Computed values

Compound & System & Functional & Remark & Result \\
\hline
O-modified TiN(100) (N → 2 O, 8.4 per nm²), initially bare & recoil ejection of TiO from the surface, outward-normal kick to the whole TiO group incl. shared ligands, 1 Ti-N, 3 Ti-O and 2 O-Ti bonds to the surface, Ti 2.55 Å below the highest atom, 0.71 nm² cell, 0 K & PBEsol on r²SCAN geometries & not checked against measurements & frozen-atom removal energy (to take neutral TiO far away with every atom frozen) 12.39 eV \\
amorphous HfO2 with 6.7 OH per nm², then modified (OH replaced by F: 5.0 per nm²) & recoil ejection of HfF from the surface, kick along the outward normal to the group HfF as a whole with ligands that it shared with its neighbours, which has 5 Hf-O and 1 F-Hf bonds to the surface and whose Hf lies 4.36 Å below the highest atom, 1.19 nm² cell at 0 K & r²SCAN & not checked against measurements; a learned potential made the glass & frozen-atom removal energy (to take neutral HfF far away with every atom frozen) 19.92 eV \\
clean Mo(110) + 3.6 N/nm² & recoil ejection of MoN from the surface, kick along the outward normal to the group MoN as a whole with ligands that it shared with its neighbours, which has 10 Mo-Mo and 2 N-Mo bonds to the surface and whose Mo lies 1.08 Å below the highest atom, 0.84 nm² cell at 0 K & RPBE on r²SCAN geometries & the same calculation in r2SCAN missed its lab check on differences between elements' cohesive energies & frozen-atom removal energy (to take neutral MoN far away with every atom frozen) 9.68 eV \\
bare wurtzite ZnO(10$\bar{1}$0) & recoil ejection of Zn from the surface, Zn bonded to 4 O atoms of the slab and 0.84 Å lower than the highest atom, initial velocity along the outward normal, 1.34 nm² supercell, T = 0 K & r²SCAN & not checked against measurements & frozen-atom removal energy (to take neutral Zn far away with every atom frozen) 7.75 eV \\
β-Si$_{3}$N$_{4}$ (10$\bar{1}$0), starting from the bare surface, with 3 O in place of 2 N at 3.0 per nm² & recoil ejection of SiO3 from the surface, SiO$_{3}$ kicked as a unit along the outward surface normal, shared ligands included, bound by 1 Si-N and 3 O-Si bonds, Si 1.04 Å below the topmost atom, 1.32 nm² supercell, T = 0 K & HSE06 on r²SCAN geometries & not checked against measurements & frozen-atom removal energy (to take neutral SiO3 far away with every atom frozen) 18.61 eV \\
AlN(10$\bar{1}$0) with one NH$_{2}$ on each top Al and one H on each top N & recoil ejection of NH from the surface, 0.93 nm² cell, 0 K, initial velocity along the outward normal given to the whole NH unit, which is anchored by 3 N-Al bonds and whose N sits 2.61 Å below the top atom & r²SCAN+rVV10 on r²SCAN geometries & not checked against measurements & frozen-atom removal energy (to take neutral NH far away with every atom frozen) 8.02 eV \\
H/Si(110) (initially one H atop each surface Si) with 4.8 × 10¹⁴ cm⁻² of added HF & recoil ejection of H from the surface, H coordinated to 1 Si of the surface, topmost atom 0.05 Å higher, H kicked straight out along the normal, lateral cell area 1.25 nm², 0 K & r²SCAN & this method missed its lab check on differences between elements' cohesive energies & frozen-atom removal energy (to take neutral H far away with every atom frozen) 3.82 eV \\
fluorinated anatase TiO2(001), with 4.7 terminal F per nm² & recoil ejection of TiF from the surface, 1.28 nm² cell, 0 K, initial velocity along the outward normal given to the whole TiF unit, which is anchored by 4 Ti-O bonds and whose Ti sits 1.45 Å below the top atom & HSE06 on r²SCAN geometries & not checked against measurements & frozen-atom removal energy (to take neutral TiF far away with every atom frozen) 16.29 eV \\
monolayer of MoS2, with one top S in 16 missing & recoil ejection of Mo from the surface, Mo bonded to 6 S atoms of the slab and 1.55 Å lower than the highest atom, initial velocity along the outward normal, 1.40 nm² supercell, T = 0 K & r²SCAN & not checked against measurements & frozen-atom removal energy (to take neutral Mo far away with every atom frozen) 13.61 eV \\
clean Rh(111) & recoil ejection of Rh from the surface, 0 K, 0.75 nm² cell, outermost Rh kicked outward along the normal, 9 Rh-Rh bonds to the surface & r²SCAN & this method missed its lab check on differences between elements' cohesive energies & frozen-atom removal energy (to take neutral Rh far away with every atom frozen) 6.88 eV \\
clean Al(110) + 6.7 F/nm² & recoil ejection of AlF from the surface, kick along the outward normal to the group AlF as a whole with ligands that it shared with its neighbours, which has 7 Al-Al and 1 F-Al bonds to the surface and whose Al lies 3.85 Å below the highest atom, 0.90 nm² cell at 0 K & RPBE on r²SCAN geometries & the same calculation in r2SCAN missed its lab check on differences between elements' cohesive energies & frozen-atom removal energy (to take neutral AlF far away with every atom frozen) 3.05 eV \\
initially bare Cu(111), then modified (added O: 13.7 per nm²) & recoil ejection of O from the surface, kick along the outward normal to the O atom, which has 3 O-Cu bonds to the surface and is outermost, 0.66 nm² cell at 0 K & r²SCAN+rVV10 on r²SCAN geometries & the same calculation in r2SCAN missed its lab check on differences between elements' cohesive energies & frozen-atom removal energy (to take neutral O far away with every atom frozen) 6.65 eV \\